Calculated properties

PBEsol gives the (11-20) surface of PbMn2O6 in P-31m (4.9 Å film) (remark: not the ground state) a surface energy of 0.74 J m-2.
MACE-MPA-0 (machine-learned potential) predicts that the Nb$_{8}$Sn (100) surface in I4/mmm, No. 139 (d$_{slab}$ = 9.8 Å) has a surface energy of 2.28 J m-2.
PET-OMat-S (machine-learned potential) gives the Ba$_{2}$Zn (110) surface in I4/mmm, No. 139 (d$_{slab}$ = 5.7 Å) a surface energy of 0.27 J m-2.
r2SCAN gives the (001) surface of Na2Cu2ZrS4 in C2/m (19.5 Å film) a surface energy of 0.34 J m-2.